DFT results

crystal	space group	method	remark	heat of formation [eV/atom]	experiment
Na5AgAs2	R-3m	PET-OMat-S+D3(BJ) (machine-learned potential)	-	-0.39	-
AuSbAs	P2_13	r2SCAN+SOC	-	-0.05	-
KHf2PbO6	C2/c	DFT-r2SCAN	-	-2.74	-
K2PdTe2	Cmc2_1	revTPSS	doubtful: it includes the strain energy of another functional's geometry	-0.78	-
D03 Cu3Sn	-	DFT-r2SCAN	-	0.08	Cu3Sn (orthorhombic Cu3Ti type, Pmmn): formation enthalpy -32.8 kJ/mol
Cs5AuO2Se	P4/mmm	DFT-PBEsol	-	-1.07	-
AgZnCdTlS4	Aem2	DFT-PBEsol	-	-0.42	-
RbCuGeF6	P312	DFT-PBEsol	-	-2.25	-
Ti3Ru5	P4/mmm	DFT-PBEsol	-	-0.35	-
Ag2CdCl4	C2/m	DFT-PBEsol	-	-0.72	-
VNi	Pm-3m	DFT-HSE06	-	-0.21	-
B5Al3N4As4	R3m	MS-B86bl	doubtful: it includes the strain energy of another functional's geometry	-0.12	-
Li2LaRh	Cmcm	PET-MAD-S 1.6 (machine-learned potential)	-	-0.32	-
Li2KICl2	I-42m	AM05	doubtful: it includes the strain energy of another functional's geometry	-1.63	-
carborundum	P3m1	WC	-	-0.26	SiC (cubic, beta, F-43m): formation enthalpy -65.3 kJ/mol (298.15 K)
Mn2IrCo3Ga2	P-4m2	rev-vdW-DF2	doubtful: it includes the strain energy of another functional's geometry	-0.25	-
VSn3S2Se6	P2/m	rev-vdW-DF2	-	-0.42	-
TlRuCrO6	P312	SOGGA	doubtful	-1.19	-
Ta5Ti3	P4/mmm	RPA@r2SCAN	-	0.11	-
Ba2HfSe4	I4/mmm	DFT-r2SCAN	-	-2.04	-
Ta2Nb2Ru5	Immm	optB88-vdW	doubtful: it includes the strain energy of another functional's geometry	-0.20	-
SrGaTaO5	C2/c	LAK	doubtful: it includes the strain energy of another functional's geometry	-3.06	-
Sr2ZnPBi	P2_1/m	DFT (LDA)	-	-0.86	-
Hg3BeTe4	R3m	DFT (LDA)	doubtful: it includes the strain energy of another functional's geometry	-0.09	-
WCo3	R-3m	DFT-r2SCAN	-	0.09	-
Ru3PdGa4	R-3m	SevenNet-l3i5 (machine-learned potential)	-	-0.39	-
Sc2Bi4O9	C2/m	revTPSS	doubtful: it includes the strain energy of another functional's geometry	-1.85	-
Mg2Ga2O2Se3	P-3m1	HSE06+D3(BJ)	-	-1.48	-
silicon ditelluride	Pa-3	BEEF-vdW	-	0.27	-
trilithium niobate	I4/mmm	vdW-DF2	-	-2.71	-
Rb2NbVS4	P-6m2	SevenNet-0 (machine-learned potential)	-	-0.99	-
PdSeBr	C2/m	r2SCAN+rVV10	-	-0.48	-